Simulation summary

With r²SCAN, we obtain for a carbon interstitial defect in monoclinic hafnia (space group P2₁/c) (overall spin moment 1 μB when the defect charge is +3, 0 μB when it is +2, metastable arrangement when it is +3) (remark: one charge is never the lowest (negative U); the host also self-traps holes; such energies were too low in their lab check) a vertical optical transition energy for hole ionization at q = +3 of 1.67 eV.